Simulation summary

r2SCAN with independent particles and HSE06's gap, where absorption reaches 1 per μm run on Sb4O5Br2 (P21/c) (remark: by direct transitions alone, 0.52 eV above the indirect gap) finished: optical absorption edge taken at α = 1 μm⁻¹ = 3.77 eV
HSE06 run on Sr3UO6 (R3, #146) finished: calculated lowest direct bandgap = 4.20 eV
an optimally tuned hybrid (PBE-based) run on Ga3Ge4P3 (Imm2) finished: tuned fraction of short-range exact exchange = 24.2 %, spread of the Wannier function used for tuning = 4.11 Å²
r2SCAN+U run on Li3FeF6 (R3) finished: calculated density = 3.22 g/cm^3, ΔE vs. competing phases = -8 meV/atom